With HSEsol, we obtain for F_O (site 2 of 3) in MnAlO₃ [P1̄] (site fraction 1/18) (remark: doubtful) a calculated widest band gap in the vicinity of the Fermi level of 2.215 eV.

Calculations on Ge_As in ordered Cu₂Sb₀.₅As₀.₅ [P4mm] (site fraction 1/4) with GGA-PBE yield an a of 3.932 Å, a length of lattice vector c of 6.051 Å, an average distance from the dopant site to its 9 nearest neighbors of 2.673 Å and a relative change in mean atomic volume of -0.240 %.

Calculations on D03-ordered triiron aluminide with GGA-PBE yield an atomic volume of 12 Å^3/atom.

Calculations on a sheet of BaSnF4 [P4/nmm] (1 layer) with PBE0@PBE yield a calculated band-gap energy of 5.9 eV.